MgYAuCu [F-43m, No. 216] | r2SCAN | lattice constant a: 6.769 Å